When Ho2PtAl3 [P63/mmc] is calculated with DFT (r2SCAN), the ρ_calc is 8.85 g/cm³ and the density of states at the Fermi energy is 0.702 per eV per atom.

We ran DFT-LDA on orthorhombic HoCoNi2B2 [Cmmm, No. 65] and found that its ρ_calc is 9.73 g/cm³, its E_hull (compound itself excluded from the hull) is 16 meV per atom and its density of states at the Fermi energy is 0.34 per eV per atom.

We ran DFT (r2SCAN) on tetragonal Ti2AlN [P4/nmm, No. 129] and found that its ρ_calc is 4.39 g/cm³, its E_hull (compound itself excluded from the hull) is 153 meV per atom, its cohesive energy is 5.57 eV per atom and its density of states at the Fermi energy is 0.47 per eV per atom. As measured, Ti2AlN (H phase, P63/mmc) has a density of 4.29 g/cm³ (from X-ray lattice parameters).

We ran DFT (r2SCAN) on tetragonal YNi2Si2 [I4/mmm, No. 139] and found that its ρ_calc is 5.89 g/cm³, its E_hull (compound itself excluded from the hull) is -60 meV per atom, its cohesive energy is 5.43 eV per atom and its density of states at the Fermi energy is 0.60 per eV per atom.

We ran DFT (r2SCAN) on ZrNb2AlC2 [P63/mmc] and found that its ρ_calc is 6.43 g/cm³, its E_hull (compound itself excluded from the hull) is 2 meV per atom, its cohesive energy is 6.97 eV per atom and its density of states at the Fermi energy is 0.25 per eV per atom.

When Nb3N2 [P6322] is calculated with r²SCAN+rVV10, the ρ_calc is 8.25 g/cm³, the E_hull (compound itself excluded from the hull) is 55 meV per atom, the cohesive energy is 7.15 eV per atom and the density of states at the Fermi energy is 0.45 per eV per atom.

We ran DFT (r2SCAN) on rhombohedral chromium diboride [R-3m, No. 166] and found that its ρ_calc is 5.26 g/cm³, its E_hull (compound itself excluded from the hull) is 13 meV per atom, its cohesive energy is 5.63 eV per atom and its density of states at the Fermi energy is 0.33 per eV per atom. In the lab, CrB2 (P6/mmm) shows a density of 5.22 g/cm³ (pycnometry).

We ran DFT (r2SCAN) on B27 titanium monosilicide and found that its ρ_calc is 4.28 g/cm³, its E_hull (compound itself excluded from the hull) is -45 meV per atom, its cohesive energy is 5.47 eV per atom and its density of states at the Fermi energy is 0.24 per eV per atom. When it is measured, the density is 4.24 g/cm³ (orthorhombic).